Task: estimate the GGA-PBEsol result for Zn3CdAs4O14 (P1) (remark: doubtful: the cell and its end members may not have kept one structure).
Answer: energy of mixing from Zn2As2O7 and Cd2As2O7 in the P-1 structure 3.327 meV/atom

Task: estimate the GGA-PBEsol result for ZnCdAs2O7 (P1) (remark: doubtful: the cell and its end members may not have kept one structure).
Answer: energy of mixing from Zn2As2O7 and Cd2As2O7 in the P-1 structure -3.127 meV/atom

Task: estimate the HSE06 result for Cd3ZnAs4O14 (P1, #1) (remark: doubtful: it includes the strain energy of another functional's geometry).
Answer: energy of mixing from Zn2As2O7 and Cd2As2O7 in the P-1 structure 2.538 meV/atom